Simulation summary

r²SCAN+rVV10 predicts that the band of the Si-O stretch of OH bonded to Si (mixed with the bend of OH bonded to Si; the lower in wavenumber of 2 such; one mode per cell) at the reacting site after the step O-H* + Ru(EtCp)(dmpd) → O-Ru(dmpd)* + EtCpH (dmpd = 2,4-dimethylpentadienyl) on α-cristobalite SiO2(101) with 4.9 single silanols per nm² (1.6 nm² cell) (remark: such values missed their lab check in r2SCAN+rVV10; the product may have lower forms) has a harmonic wavenumber of 913 cm-1. rev-vdW-DF2 predicts that Al(CH₃)₂/Al-terminated Al₃Ta(110) with an Ta precoverage of 17.9 nm⁻² (in-plane cell area 1.4 nm²) has a shortest bond from adsorbate Al to surface Ta of 2.63 Å, a shortest bond from adsorbate C to surface Ta of 2.53 Å, a shortest bond from adsorbate H to surface Ta of 2.19 Å, a longest Al-C bond length within the adsorbate of 2.15 Å and a longest C-H bond length within the adsorbate of 1.14 Å. r²SCAN predicts that a free-standing 0.48 nm diameter [10-10] nanowire of Cu2Al3 in P-3m1 (9 atoms per repeat, as Al5Cu4) (remark: this method missed its lab check on elements' work functions; partly reconstructed from the ideal cut) has a work function of 4.19 eV. r²SCAN+rVV10 on rev-vdW-DF2 geometries predicts that an ordered monolayer of the phosphonic acid C12H24F3O3P (R-PO(OH)2 → RPO3H* + ½ H2, R = 12,12,12-trifluorododecyl) on clean Co(0001) (molecules packed at 3.17 per nm², 1 to a cell) (remark: not checked against measurements) has a reaction energy per molecule (from the uncoated surface and the gas, negative if favourable) of -2.80 eV and a work function of the uncoated surface of 5.11 eV. r²SCAN predicts that interfacial Co at coincident Rh(111)/TiN(001) (1 solute per 1.00 nm², 16:11 surface unit cell match, twist angle 4.3°, TiN strain 2.4% and -0.8%) (remark: this method missed its lab check; an idealized interface, with no sites tried inside the TiN; the host has moments that may be an artifact) has a Rice-Wang change in the work of separation per solute atom (negative if embrittling) (solute on the Rh fracture surface) of -0.10 eV and a change in the work of separation per area (solute on the Rh fracture surface) of -0.02 J/m². PW6B95-D3(BJ)//ωB97X-D3(BJ) gives SnH₃(CH₃) + AlH₃ → SnH₄ + AlH₂(CH₃) (gas-phase ligand exchange) (remark: not checked against measurements) a reaction enthalpy at 298 K of -22.8 kJ/mol. r²SCAN+rVV10 gives a wurtzite-phase Al₀.₆₇Sc₀.₃₃N(0001) layer between two molybdenum (110) contacts held at the same potential (8 cation planes thick, ordered alloy with zigzag chains of the rarer cation, bcc Mo strained to fit the film, single domain, with Ga in place of all the outermost cations at its top interface, polarized away from the top interface, at the interface that the polarization points toward) (remark: not checked against measurements; an interface reacted) an areal density of contacts from the film's Sc to the electrode's Mo of 18.1 per nm², a shortest length of contacts from the film's Sc to the electrode's Mo of 2.77 Å and a mean length of contacts from the film's Sc to the electrode's Mo of 3.49 Å. LDA predicts that P42/nmc tetragonal HfO₂, La on 6.25% of cation sites, compensating O vacancies on 1.56% of O sites (εxx = εyy = 0% referred to the polar phase's (111) plane, this phase's own lowest-energy orientation, one SQS realization, Hf₃₀La₂O₆₃) (remark: the same calculation in r2SCAN+rVV10 missed its lab check; the tetragonal cell is distorted, and is tetragonal only on average) has an energy relative to the polar Pca21 film of 20.9 meV per formula unit. LAK on r²SCAN geometries predicts that an O atom (neighbours Ga at 2.03 Å (which has 4 O), Zn at 2.03 Å (4 O), In at 2.13 Å (4 O), In at 2.20 Å (6 O); 2.61 Å from the defect) at an O vacancy with one H 3.1 Å away (charge 0; as H on metal; the missing O was bonded to 2 In and 2 Ga; the metals nearest to the vacant site are Zn at 2.2 Å, In at 2.2 Å, In at 2.3 Å, In at 2.5 Å and Ga at 3.6 Å) in amorphous In-Ga-Zn-O (In:Ga:Zn = 3:2:1) (remark: a learned potential made the glass; it may ionize in a larger cell; this form is never the stable one in HSE06) has a net s spin on the atom (in its PAW sphere) of 0.006 electrons and a net p spin on the atom (in its PAW sphere) of 0.047 electrons. one-shot HSE06 on r²SCAN+rVV10 orbitals and geometries predicts that an m-Hf₀.₅Zr₀.₅O₂ (101) slab in vacuum (P21/c, 8 cation layers) (alternating Hf/Zr layers, coverage of 2 H₂O per 41 Å² surface cell on each side) (remark: not checked against measurements; sensitive to the arrangement of H; the k-mesh can miss a band edge) has an electron affinity (from the bulk band edge, mean of both faces) of 2.40 eV. HSE06 predicts that the Ge_2O≡Ge• dangling bond with added SH, near the HfO₂/Ge(001) interface (0.3 Å deep in Ge, interface 2, bottom Ge(001)/HfO₂ interface) (remark: one site in one model; this method missed its lab check) has an isotropic O-17 hyperfine coupling of the atom with the most spin (charge state +1) of -79.8 MHz. r²SCAN+rVV10 gives the band of the antisymmetric C-H stretch of CH3 bonded to N (the higher in wavenumber of 2 such; one mode per cell) at the reacting site after the step SiMe3(NMe2) → SiMe3* + NMe2* on uncovered hexagonal La₂O₃(0001) (in-plane cell area of 1.2 nm²) (remark: such values missed their lab check in r2SCAN+rVV10; the product may have lower forms) a harmonic wavenumber of 3020 cm-1, an anharmonic wavenumber (Morse estimate) of 2887 cm-1 and a harmonic wavenumber with D in place of H of 2232 cm-1. DD-r²SCAN predicts that the Al–Si complex (AlHf–SiHf) in monoclinic hafnium(IV) oxide in P2₁/c (lowest formation energy configuration for each q) (remark: not checked against measurements) has a lowest principal value of the elastic dipole (positive if it expands the crystal) (charge -1, Fermi level at the valence band top) of -21.2 eV, a middle principal value of the elastic dipole (positive if it expands the crystal) (charge -1, Fermi level at the valence band top) of -7.6 eV and a highest principal value of the elastic dipole (positive if it expands the crystal) (charge -1, Fermi level at the valence band top) of 5.4 eV. LAK on r²SCAN geometries predicts that GaAlAs2 (P-4m2) with Si on 6.25% of the Al sites (6.8×10²⁰ cm⁻³) (ordered alloy, periodic array of neutral dopants, at the undoped r2SCAN lattice, no spin-orbit coupling) (remark: the same calculation in HSE06 missed its lab check) has an optical effective mass along c (undoped host with as many electrons in rigid bands) of 0.395 m_e and an optical effective mass perpendicular to c (undoped host with as many electrons in rigid bands) of 0.337 m_e. G0W0@ωB97X-D3(BJ)//ωB97X-D3(BJ) predicts that gaseous GeHMeCl (name: chlorohydrido(methyl)germanium) (remark: not checked against measurements) has a binding energy of occupied level 7 (counted from the highest, with levels of like energy grouped) of 12.7 eV, a binding energy of occupied level 8 (counted from the highest, with levels of like energy grouped) of 13.0 eV, a binding energy of occupied level 9 (counted from the highest, with levels of like energy grouped) of 14.9 eV, a binding energy of occupied level 10 (counted from the highest, with levels of like energy grouped) of 17.0 eV, a binding energy of occupied level 11 (counted from the highest, with levels of like energy grouped) of 17.7 eV and a binding energy of occupied level 12 (counted from the highest, with levels of like energy grouped) of 23.1 eV. r²SCAN gives a substrate-free layer, 1.14 nm thick, parallel to the (111) plane of tantalum(III) nitride in Fm3̄m (9 atomic layers, Ta-terminated on both sides, T = 300 K, transport along [12̄1]) (remark: not checked against measurements) a ballistic conductance per width (Fermi level shifted by -0.2 eV) of 12.3 G₀/nm, a ballistic conductance per width (Fermi level shifted by -0.1 eV) of 13.9 G₀/nm, a ballistic conductance per width (Fermi level shifted by +0.1 eV) of 14.3 G₀/nm and a ballistic conductance per width (Fermi level shifted by +0.2 eV) of 14.7 G₀/nm. rev-vdW-DF2 predicts that HF adsorbed on the Al/Cu-terminated (101) surface of θ-CuAl₂ (remark: this method missed its lab check) has an adsorption energy (negative if bound) of -0.26 eV. RPBE ΔSCF on r²SCAN+rVV10 geometries gives a Cl atom (in Cl2Ga; bonded to Ga, and to Si of the surface) of reacted GaCl3 (split into Cl2Ga (on Co and Si) and Cl (on Co and Si)) on CoSi₂(111) (bare, Si-Co-Si termination) (coverage = 0.91/nm2) (remark: its lab check passed, but had no case like this; other products may be lower) a core-level Cl 2p3/2 binding energy (from the Fermi level, calibrated to one measured line) of 198.71 eV. RPBE-D3//r²SCAN+rVV10 predicts that BCl3 adsorbed on fluorinated rutile GeO2(110), with 5.6 terminal F and 5.6 bridging F per nm² (coverage 0.93 per nm², intact) (remark: not checked against measurements; depends on the slab's thickness; at best metastable, as a reacted form is lower in r2SCAN+rVV10) has an adsorption energy (negative if bound) of -0.27 eV. HSE06 gives F on O's site in Si2N2O in Cmc21 (net spin 1 μB at charge 0 and 0 μB at charge -1, in a metastable form at charge 0) (remark: one charge is never the lowest (negative U); it has rearranged away from the named sites; one vibration describes it poorly; such values missed their lab check) a Huang Rhys factor (charge 0, from the geometry of charge -1) of 85, an effective phonon energy (charge 0, along the 0/-1 configuration coordinate) of 22 meV, a Huang Rhys factor (charge -1, from the geometry of charge 0) of 77, an effective phonon energy (charge -1, along the 0/-1 configuration coordinate) of 40 meV and an emission width at 0 K (hole capture at charge -1) of 0.57 eV. r²SCAN+rVV10 predicts that an iron cluster of 2 atoms on Ru(0001) precovered with a complete H layer in fcc threefold hollows (most stable isomer identified, with any surface reaction) (remark: this method missed its lab check; it reacts with the surface, and a lower structure may well be missing) has a binding energy per atom against isolated adatoms (positive if bound) of 0.56 eV, an energy per atom relative to the bulk metal of 1.02 eV and a binding energy per atom against free atoms (positive if bound) of 3.87 eV. PBEsol (partly with r²SCAN force constants) + T-matrix and Boltzmann transport gives N-site S (SN) in beta-trisilicon tetranitride (1 × 10²⁰ cm⁻³ defects of charge -1 on N sites (Wyckoff 2c, threefold axis), at 300 K within the relaxation time approximation, without scattering by free carriers) (remark: the same calculation in r2SCAN missed its lab check on dopants that give free carriers; the defect's scattering is probably a little low; this method makes the pure crystal's conductivity far too high) a phonon frequency (below which 50% of the heat is carried) of 3.2 THz and a phonon mean free path (below which 50% of the heat is carried) of 330 nm. ωB97M-V/C-PCM//B3LYP-D4 gives the aqueous cleavage of the Si-O bond of Si(OSiH3)2(CH3)-OSiH3 (a cluster model of a low-k organosilicate) by water (helped by F⁻) (3 additional explicit water molecules, 1 M etchant, associative mechanism) (remark: this method missed its lab check) a log10 of the Eyring rate per bond in s⁻¹ (25 °C, 1 mol/L of etchant) of -2.8. GGA-PBEsol gives rutile TiO2 with 2 Al for Ti and 1 Mo for Ti in 16 formula units (lowest arrangement found, stress-free, space group Cm, the ideal rutile cell's axes a ≤ b) (remark: the same calculation in r2SCAN+rVV10 missed its lab check; functionals disagree on whether it's polar; the cell is polar, so this may be a frozen ferroelectric's response; undoped rutile TiO2 comes out much too soft) a soft-mode frequency along a of 80 cm-1, a soft-mode frequency along b of 80 cm-1, a soft-mode frequency along c of 66 cm-1, a soft-mode share of the ionic permittivity along a of 0.13, a soft-mode share of the ionic permittivity along b of 0.13 and a soft-mode share of the ionic permittivity along c of 0.45.